Calculated properties

compound & space group & case & method & remark & Fermi contact term for ⁶⁹Ga [MHz] & ⁶⁹Ga anisotropic hyperfine parameter b (A∥ = a + 2b) [MHz] \\
\hline
GaN & - & $\mathrm{Li_{Ga}}$-$\mathrm{Sc_{Ga}}$ associate, charge -1, spin 1/2, about C1 symmetry, nucleus: Ga with 4 N at 1.94 to 1.95 Å, 3.51 Å from the atom with the most spin & DD-PBE0 on HSE06 geometries & the isotropic part lacks core polarization & -10.4 & 0.47 \\
zinc-blende GaAs & F-43m & Pd on Ga's site, charge -1, spin 1, about C3v symmetry, nucleus: Ga with 4 As at 2.41 to 2.47 Å, 3.95 Å from the atom with the most spin, mean of 3 alike & PBEsol on HSE06 geometries & the ground state is unsure; sensitive to the k-mesh; the isotropic part lacks core polarization & 28.7 & 1.97 \\